Simulation summary

Crystal & Space group & System & Theory & Remark & Result \\
\hline
SiH2(NEt2)2 adsorbed on bare MgO(100) & - & intact molecule, surface coverage 0.57 nm^-2 & r2SCAN+rVV10 & - & net charge of the adsorbed species by Bader partitioning -0.11 e; E$_{vac}$(after adsorption) − E$_{vac}$(before adsorption) -0.02 eV \\
unsaturated bond on a C atom bonded to three Si atoms, close to the interface of SiO$_2$ on the polar faces of 4H-SiC, model 4 & - & 1.0 Å from the SiO$_2$/4H-SiC(000$\bar{1}$) C-face interface (interface 2), on the 4H-SiC side & HSE06 & one site in one model; this method failed its lab check & Fermi level above the 4H-SiC VBM at which charge states 0 and -1 have equal formation energy 1.67 eV; 0/-1 defect level measured down from the conduction-band bottom of 4H-SiC 1.46 eV; (0/-1) charge transition level above the a-SiO$_2$ VBM 4.17 eV; thermodynamic transition level (0/-1), energy below the conduction band minimum of amorphous SiO$_2$ 3.30 eV \\
pristine Mo(110) & - & reaction MoO2Cl2 → MoO2Cl2* (between the inhibitors) at a full inhibitor layer of ethanethiol (bound by EtSH → C2H5S* + ½ H2; 5.9 per nm²), surface cell area 1.54 nm², p = 10 Pa & transition-state theory on optB88-vdW//r2SCAN+rVV10 & not checked against measurements; from a constrained structure, not a true saddle; the adsorbed precursor is ionized, so this holds only at about one per cell; the inhibitors move aside, over an unknown barrier; the top may be a constrained point on the way into the layer; with estimated vibrations & log10 of the net turnover frequency in s⁻¹ at 250 °C, neglecting competing reactions 0.3; log10 of the net turnover frequency in s⁻¹ at 400 °C, neglecting competing reactions 0.2; log10 of the net turnover frequency in s⁻¹ at 550 °C, neglecting competing reactions 0.1 \\
Al3Li & Pm-3m & interstitial N & LAK + defect scattering theory & not checked against measurements & Δρ$_0$/c in the dilute limit 9.79 μΩ cm per at.% \\
Rh(CH$_2$CHCH$_2$)$_3$(ads) → Rh(CH$_2$CHCH$_2$)$_2$(CH$_2$CHCH)(ads) + H(ads) on RhAl(110) with mixed Al/Rh termination & - & - & harmonic transition-state theory on r2SCAN+rVV10//rev-vdW-DF2 & the same calculation in rev-vdW-DF2 missed its lab check on barriers; the barrier may be too low, as DFT didn't follow the whole path & decadic logarithm of the forward rate coefficient in s⁻¹ at 200 °C 7.7; decadic logarithm of the forward rate coefficient in s⁻¹ at 300 °C 8.6; decadic logarithm of the forward rate coefficient in s⁻¹ at 400 °C 9.3; log10 of the reverse reaction rate per site in s⁻¹ at unit coverages and 300 °C -7.3; log10 of the reactive sticking coefficient at 300 °C -0.3 \\
zinc-blende GaAs & F-43m & Cl on As's site, charge +2, no free-carrier scattering, 1e20 defects/cm³ & HSE06 (partly with r2SCAN force constants) + T-matrix and Boltzmann transport & the same calculation in r2SCAN missed its lab check on dopants that give free carriers; the defect's scattering is probably a little low; rough, as a distortion around the defect is nearly unstable & loss of lattice thermal conductivity (LTC) at 300 K 58 %; defect contribution to the thermal resistivity at 300 K 30 m K/kW \\
quartz (SiO$_2$) & P3$_2$21 & C–Zr defect pair (C$_{Si}$–Zr$_{Si}$), charge 0, C1 symmetry, local vibrational mode: the highest of 5, in a phonon gap & r2SCAN & its lab check passed, but had no case like this; the structure may be metastable in r2SCAN & ¹²C→¹³C isotope shift of the harmonic frequency for the defect's C atom -16.2 1/cm \\
Si(100)-(2×1), with one Cl on each dimer atom & - & etch step (*Si)2(*SiCl)Si• + SF4(g) → (*Si)2(*SiCl)SiF + SF3(g) (the dangling bond taking F from SF4), 1.18 nm² cell & rev-vdW-DF2//r2SCAN+rVV10 & not checked against measurements & adsorption energy E$_{ads}$ prior to reaction, with negative values for exothermic adsorption -0.32 eV; reaction energy from the separated reactants to the separated products -1.67 eV; reaction energy before product desorption, relative to the separated reactants -1.87 eV; E$_{des}$ of the gaseous product 0.20 eV \\
antipolar orthorhombic (Pbca) ZrO2 with Ga on 6.25% of the cation sites and Nb on 6.25% of the cation sites & - & stress-free, one quasi-random Zr28Ga2Nb2O64 cell & r2SCAN+rVV10 & not checked against measurements & E − E_Pca2_1 4.3 meV per formula unit \\
a-In–Ga–Zn–O with cation ratio In:Ga:Zn = 2:1:2 & - & O atom (neighbours Zn at 1.90 Å (which has 5 O), Zn at 1.92 Å (4 O), In at 2.06 Å (5 O)), non-defective cell, melt-quench realization 4, spectrum broadened by 1 eV, photon energies calibrated using the experimental ZnO peak & r2SCAN with a full core hole & not checked against measurements; a learned potential made the glass & cross section at the 1st of 3 maxima in the O K-edge NEXAFS spectrum 0.86 Mb; O K-edge XANES peak height (absolute cross section, 2nd of 3 peaks) 1.13 Mb; σ$_{abs}$ at the 3rd of 3 O K-edge peaks 0.41 Mb \\
RuO4 adsorbed on 4H-SiC(0001), with one OH on each top Si atom & - & coverage 1.02 per nm², intact & RPBE-D3//r2SCAN+rVV10 & not checked against measurements; the gap nearly closes, so it's sensitive to the cell and method; an idealized termination & adsorbate binding energy E$_b$ (more negative = stronger binding) -0.34 eV \\
gas-phase dissociation Zn(CH2SiMe3)Cl⁻ → ZnCl + CH2SiMe3⁻ & - & - & ωB97M-V//ωB97X-D3(BJ) & not checked against measurements & D(0 K) 2.77 eV \\
MoSi$_2$(110) surface step SiHI$_2$(a) → SiHI(a) + I(a) (tetragonal phase, Mo/Si-terminated) & - & - & rev-vdW-DF2 & this method missed its lab check & activation energy (E$_a$) relative to the adsorbed reactant state 0.22 eV \\
Ir$_2$LaAs$_2$ & P4/nmm & r2SCAN-relaxed structure & r2SCAN & - & ballistic conductance per unit area across the (001) plane 0.263 ×10¹⁵ S/m²; ballistic conductance per unit area across the (100) plane 0.402 ×10¹⁵ S/m²; ballistic conductance per unit area across the (110) plane 0.382 ×10¹⁵ S/m²; ballistic conductance per unit area across the (101) plane 0.397 ×10¹⁵ S/m²; ballistic conductance per unit area across the (111) plane 0.380 ×10¹⁵ S/m² \\
gaseous RuF5 & - & name: ruthenium pentafluoride & ωB97M-V//ωB97X-D3(BJ) & - & energy of the optimised cation relative to the vertically ionised molecule -0.85 eV \\
gas-phase reaction CHCl3 → CHCl2 + Cl & - & - & PBE0-D3(BJ) & - & C-Cl bond length to the leaving ligand in the reactant 1.759 angstrom; total bond order to the leaving ligand (Wiberg-Mayer analysis) 1.00; relaxed stretching force constant of the bond being broken 286 N/m; Σq_Bader over the atoms of the leaving ligand, reactant state -0.17 e; ΔE$_{elec}$ for dissociation into unrelaxed fragments 339 kJ/mol \\
I adatom on Al/Ir-terminated IrAl(110) & - & - & detailed balance with unit sticking on r2SCAN+rVV10//rev-vdW-DF2 & the same calculation in rev-vdW-DF2 missed its lab check on binding energies & desorption rate constant at 200 °C, log10(k/s⁻¹) -18.4; desorption rate constant at 300 °C, log10(k/s⁻¹) -12.8; desorption rate constant at 400 °C, log10(k/s⁻¹) -8.8 \\
a-Si$_3$N$_4$ with 4.3 NH$_2$/nm² and 4.3 NH/nm² & - & bis(ethylcyclopentadienyl)ruthenium adsorbed on a full inhibitor layer of dichlorodimethylsilane (bound by SiMe2Cl2 + H* → SiC2H6Cl* + HCl; 2.6 per nm²), less one molecule per cell,, supercell area of 1.16 nm² & transition-state theory on rev-vdW-DF2//r2SCAN+rVV10 & not checked against measurements; one patch of a glass that a learned potential made; the slab has a lower form; with estimated vibrations & Arrhenius E$_{des}$ for intact molecular desorption at 250 °C 0.71 eV; log10 of the first-order rate constant for molecular desorption in s⁻¹ at 150 °C 9.8; log10 of the first-order rate constant for molecular desorption in s⁻¹ at 250 °C 11.4; log10 of the first-order rate constant for molecular desorption in s⁻¹ at 350 °C 12.5 \\
m-Hf$_{0.5}$Zr$_{0.5}$O$_2$ (100) slab in vacuum (P21/c, 6 cation layers) & - & Hf and Zr on alternating planes, each surface covered with 2 HF per 27 Å² cell & r2SCAN+rVV10 & not checked against measurements & mean bond length in cation plane 1 from each surface, averaged over both sides 2.113 angstrom; mean bond length in cation plane 2 from each surface, averaged over both sides 2.136 angstrom; mean bond length in cation plane 3 from each surface, averaged over both sides 2.134 angstrom \\
substitutional H at the O site in an amorphous HfO$_2$ stack between TiN(001) electrodes with 5.2 extra O/nm² & - & 2.6 Å from the outermost atomic plane of the electrode at interface 1, coordinated by 1 Hf and 1 Ti, 8.6×10¹³ cm⁻² & HSE06 & one site in one model; the defect moves or rebonds away from this site & Bader electron transfer from the defect to the electrode 1.19; QTAIM atomic charge of H 0.61 e \\
pristine Ru(0001) & - & reaction Hf(MeCp)2Me(OMe) → Hf(MeCp)2(OMe)* + Me* (Hf(MeCp)2Me(OMe) = methoxo(methyl)bis(methylcyclopentadienyl)hafnium) at a full inhibitor layer of bis(dimethylamino)dimethylsilane (bound by SiMe2(NMe2)2 → SiC6H17N2* + ½ H2; 1.9 per nm²), supercell area of 1.57 nm² & r2SCAN+rVV10 & an unconfirmed saddle; the inhibitors move aside, over an unknown barrier & transition-state Bader charge of the reacting Ru atom 0.08 e; transition-state Bader charge of the reacting Hf atom 2.11 e; transition-state Bader charge of the reacting C atom -0.30 e \\
W(CO)$_6$_ads on tungsten (110) & - & - & RPBE//rev-vdW-DF2 & the same calculation in rev-vdW-DF2 missed its lab check & adsorption energy ΔE$_{ads}$ (exothermic negative) 0.35 eV; E$_f$ (vs. W(s), CH$_4$(g), H$_2$O(g), H$_2$(g)) 12.25 eV \\
solid Y$_2$O$_3$ & Ia-3 & etch reaction 1/2 Y2O3(s) + 3 HCl(g) + NH3(g) → YCl3(NH3)(g) + 1.5 H2O(g) & rev-vdW-DF2//r2SCAN+rVV10 & only r2SCAN+rVV10 has a lab check's verdict & overall energy of reaction per atom etched -0.29 eV \\
SiH3(NMe2) adsorbed on bare CoSi2(111), ending in a Si-Co-Si trilayer & - & intact molecule, surface coverage 0.91 nm^-2 & r2SCAN+rVV10 & at best metastable, as a reacted form is lower in r2SCAN+rVV10 & shortest N_ads–Si_surf bond distance 2.01 angstrom; largest Si-N bond length change, adsorbed minus free molecule 0.107 angstrom; largest C-N bond length change, adsorbed minus free molecule 0.045 angstrom; largest Si-H bond length change, adsorbed minus free molecule -0.011 angstrom \\
polar orthorhombic (Pca21) Hf0.5Zr0.5O2 with Ce on 6.25% of the cation sites & - & (001) film at 0% biaxial strain, one quasi-random Hf15Zr15Ce2O64 cell, uniform polarization reversal with oxygen crossing the cation planes, through Pbcm & r2SCAN+rVV10 & not checked against measurements & transition-state energy for polarization switching, relative to the initial polar state 148.6 meV per formula unit; ΔE(reversed − initial), same dopant site occupancy 0.0 meV per formula unit; spontaneous polarization P$_s$ (half the switched charge along c) 68.7 μC/cm² \\
aqueous-phase scission of the tantalum–oxygen bond in TaO(OH)$_2$-OTaO(OH)$_2$ (a molecular model for Ta$_2$O$_5$) by H$_2$O$_2$ (whose oxygen–oxygen bond stays intact) & - & 3 additional explicit water molecules, 1 M etchant, pathway in which the metal first binds the incoming group & LC-ωPBE-D3(BJ)/SMD//B3LYP-D4 & this method missed its lab check; the metal has fewer neighbors than in many solids, so may react far more easily than its film; the metal may hold too few waters; ωB97M-V's barriers on metals are below measured ones; forms with a further bridge, which can be much lower, were left out & ΔG‡ at 25 °C (maximum rise in G from the reactants or any prior minimum) 63.2 kJ/mol; log10 of the per-bond transition state theory rate in s⁻¹ at 25 °C in 1 M etchant 1.7 \\
one Cl atom replacing one O atom in a-InGaZnO$_4$ & - & O site originally coordinated by Ga (1.86 Å), Zn (1.97 Å) and In (2.21 Å) & HSE06 & a learned potential made the glass; not checked against measurements; one site in one model & ΔE for filling V_O with ½Cl$_2$ (q = 0 → +1, E$_F$ = E$_{CBM}$, negative if favorable) -1.65 eV; ΔE for filling V_O with ½Cl$_2$ (q = +2 → +1, E$_F$ = E$_{CBM}$, negative if favorable) -1.82 eV \\
reaction Al(CH3CH(CH2)CH3)* + H* → Al* + CH3CH(CH3)CH3* on Al-terminated θ-CuAl2(001) & - & - & harmonic transition-state theory on r2SCAN+rVV10//rev-vdW-DF2 & the same calculation in rev-vdW-DF2 missed its lab check on barriers; a lower minimum lies just before the saddle & log10 of the forward rate constant in site⁻¹ s⁻¹ at 200 °C and unit coverages -2.7; log10 of the forward rate constant in site⁻¹ s⁻¹ at 300 °C and unit coverages 0.0; log10 of the forward rate constant in site⁻¹ s⁻¹ at 400 °C and unit coverages 1.9 \\
unsupported 8-cation-layer (011) slab cleaved from ferroelectric o-ZrO$_2$ (Pca21) & - & polar c axis, coverage of 5 H$_2$O per 38 Å² on each face & LDA on r2SCAN+rVV10 geometries & the same calculation in r2SCAN+rVV10 missed its lab check; includes the effect of the field from its faces' net charge; rough, as the bare film leaves this phase & average adsorption energy E$_{ads}$ per H$_2$O molecule, referenced to the clean slab (negative if favourable) -1.299 eV \\
amorphous Ga-Zn oxide (Ga:Zn = 5:1) & - & O atom (bonded to 2 Ga and 1 Zn; 3.64 Å from the defect) at an O vacancy (charge 0; the missing O was bonded to 2 Ga and 1 Zn; nearest metals Ga at 1.6 Å, Ga at 1.8 Å, Zn at 2.5 Å, Ga at 3.0 Å and Ga at 3.3 Å) & r2SCAN & not checked against measurements; a learned potential made the glass; with the core hole its sign may differ & initial-state O 1s core-level shift (CLS) from the mean O binding energy in the defect-free film -0.14 eV; O 1s binding energy shift in the initial-state approximation, relative to the same atom without the defect 0.15 eV \\
gaseous Ir(acac)(CO)⁻ & - & doublet, anion of: (acetylacetonato)(carbonyl)iridium & ωB97X-D3(BJ) & - & minimum center–ligand bond length r(Ir–O) 2.122 angstrom; longest center-to-ligand Ir–O distance 2.344 angstrom; distance from the iridium centre to a ligand carbon atom 1.779 angstrom; narrowest C–Ir–O angle 106 degrees; largest carbon–iridium–oxygen bond angle 171 degrees; O–Ir–O angle 82 degrees \\
loss of H⁻ from C$_2$H$_4$ on gas-phase electron attachment to leave neutral C$_2$H$_3$ & - & parent molecule: ethylene & B2GP-PLYP-D3(BJ)//ωB97X-D3(BJ) & not checked against measurements & thermochemical threshold at 0 K 4.13 eV \\